First-principles data

Crystal, System, Theory, Result
clean InAs(110), "reaction TiCl4 → TiCl3* + Cl* (dissociative adsorption), A = 1.57 nm² per surface cell", r2SCAN+rVV10, "TS distance between the Ti and As atoms that become bonded 2.45 Å; TS distance between the Cl and In atoms that become bonded 2.45 Å; TS bond length of the Ti–Cl bond that is cleaved 3.15 Å; lower bound on ν‡ (imaginary mode, absolute value) 73 cm⁻¹"
clean GaAs(110), "reaction TiCl4 → TiCl3* + Cl* (dissociative adsorption), A = 1.35 nm² per surface cell", r2SCAN+rVV10, "TS distance between the Ti and As atoms that become bonded 2.49 Å; TS distance between the Cl and Ga atoms that become bonded 2.27 Å; TS bond length of the Ti–Cl bond that is cleaved 2.99 Å; lower bound on ν‡ (imaginary mode, absolute value) 63 cm⁻¹"